Calculated properties

| compound | space group | system | functional | result |
|---|---|---|---|---|
| hcp Pd | P63/mmc | - | PBEsol+DMFT | largest lasting moment of a d shell in the paramagnet 0.141 μB; largest instantaneous moment of a d shell 0.735 μB; mass enhancement of the quasiparticles 1.315 |
| Na₂NiO₃ | C2/m | on the lattice of Na2PdO3 | PBEsol+DMFT | largest lasting moment of a d shell in the paramagnet 0.000 μB; largest instantaneous moment of a d shell 1.218 μB |